Simulation summary

Calculations on the neutral point defect V_{Pb} (next to 3 S and 3 Se) in Pb3SSe2 (space group No. 11) (vs. pure elements, 24 atoms/cell) with SevenNet-l3i5 (machine-learned potential) yield a defect formation enthalpy ΔHf of 1.62 eV.
With r²SCAN, we obtain for the neutral point defect Ga_{Al} (next to 4 Ag, 7 Al and 1 Ga) in Al6GaAg2 (space group No. 12) (cell size N_atoms = 27) a mean radial displacement of the defect's first coordination shell (positive outward) of 0.012 angstrom and a maximum atomic displacement in the host lattice of 0.071 angstrom.
With GGA-PBEsol, we obtain for the neutral point defect Al_{Ir} in AlIr2TaSr (space group No. 119) (cell size N_atoms = 25) a near-Fermi-level density of states (DOS, window half-width ≈ 0.4 eV) of 0.715 states/eV per atom.
Calculations on I substituting for Te (site 3 of 3) in SiTe (space group P-3m1) (1 in 24) with rVV10 yield a near-Fermi-level density of states (DOS, window half-width ≈ 0.4 eV) of 0.197 states/eV per atom.
With r2SCAN+D3(BJ), we obtain for potassium lead tribromide (space group No. 63) a mean atomic volume of 33.9 Å^3/atom.
Calculations on the (100) surface of Pd2Au8Ag (space group C2/m) (14.0 Å film) with optB88-vdW yield an E_vac − EF of 4.98 eV.
With HSE06, we obtain for the (110) surface of MgHfZrZn (space group P4mm) (8.7 Å film) a near-Fermi-level density of states (DOS, window half-width ≈ 0.2 eV) of 0.625 states/eV per atom.
With MS-PBEl, we obtain for the (110) facet of Rh2WMg (space group No. 123) (8.1 Å thin film) a calculated VBM–CBM gap of 0.00 eV.
With GGA-PBEsol, we obtain for the point defect Cu_{Ge} in Ga2BaGe2 (space group No. 164) (25% Cu-doped) a near-Fermi-level density of states (DOS, window half-width ≈ 0.4 eV) of 0.411 states/eV per atom.
With HSE06, we obtain for the (110) surface of NbPtSi (space group Pnma) (8.2 Å film) a near-Fermi-level density of states (DOS, window half-width ≈ 0.2 eV) of 0.483 states/eV per atom.
Calculations on the neutral point defect V_{Cs} in BeCsBr3 (space group No. 160) (vs. pure elements, 35 atoms/cell) with r²SCAN (remark: doubtful: it includes the strain energy of another functional's geometry) yield a defect formation enthalpy ΔHf of 5.60 eV.
With HSE06, we obtain for the (010) facet of KCO2H (space group No. 63) (10.2 Å thin film) a slab thickness between the outermost nuclei of 8.738 angstrom and a minimum distance between any two atoms of 1.107 angstrom.
With r²SCAN, we obtain for the (100) facet of Pt2Rh5 (space group No. 139) (4.0 Å thin film) a surface energy σ of 2.45 J m⁻².
Calculations on Si substituting for Bi in LaPd6Bi (space group P4/mmm) (1 in 4) with GGA-PBEsol yield an energy of substitution of -0.37 eV.
With LDA, we obtain for tetragonal TiSnO3 a direction-averaged hole mass mh (harmonic mean) of 0.463 m_e.
Calculations on Pd2BaS4 (space group No. 11) with evGW@r2SCAN yield a calculated widest band gap in the vicinity of the Fermi level of 1.953 eV and a calculated highest occupied to lowest unoccupied eigenvalue gap of 1.953 eV.
With LDA, we obtain for the point defect C_{S} in NiAs-type titanium monosulfide (1 out of 18) (remark: doubtful: it includes the strain energy of another functional's geometry) an energy of substitution of 3.21 eV.
With HSE06, we obtain for the (100) surface of Hg3SSe2 (space group Cmc21) (12.8 Å film) a valence band maximum below the vacuum level of 5.94 eV.
Calculations on molybdenum mononitride (space group No. 156) with HSEsol yield a near-Fermi-level density of states (DOS, window half-width ≈ 0.4 eV) of 0.437 states/eV per atom.
With rMS-RPBEl, we obtain for the (001) facet of GaIrSc (space group No. 62) (15.0 Å thin film) (remark: doubtful: it includes the strain energy of another functional's geometry) a surface energy σ of 1.91 J m⁻².
Calculations on a sheet of VSe2 (space group R3m) (2 layers) with r2SCAN+D3(BJ) (remark: doubtful) yield a valence band maximum below the vacuum level of 5.53 eV.
With RPA@r2SCAN, we obtain for ordered Cd0.25Hg0.75O (space group No. 6) (remark: doubtful: the cell and its end members may not have kept one structure) an energy of mixing ΔE_mix (reference states: HgO and CdO, both in space group Pnma) of 49.49 meV atom⁻¹.
With r²SCAN, we obtain for the neutral point defect V_{Y} in Al2YLaO6 (space group No. 44) (vs. pure elements, 40 atoms/cell) a defect formation enthalpy ΔHf of 13.15 eV.
Calculations on the (0001) surface of C40 NbSi2 (space group P6222) (6.6 Å film) with GGA-PBEsol yield a surface energy σ of 2.51 J m⁻².